DFT results

With BLYP, we obtain for the monoclinic KO3Cl (010) surface in #11 (slab thickness = 11.2 Å) a conduction band minimum below the vacuum level of 1.33 eV.
Calculations on the NiCoFe (11-20) surface in #156 (slab thickness = 6.2 Å) with PBEsol yield a mean density of states in a window of roughly ±0.2 eV centred on EF of 1.195 states/eV per atom, a spin polarization near the Fermi level of -71.91 % and a largest local spin magnetic moment μ_spin of 2.888 μB.
With optB88-vdW, we obtain for the Sr3P4 (010) surface in #43 (slab thickness = 8.6 Å) (remark: doubtful: it includes the strain energy of another functional's geometry) a surface energy of 0.72 J/m2.
With PBE, we obtain for the BeK4PAs (11-20) surface in #160 (slab thickness = 8.5 Å) an ionization energy of 2.72 eV.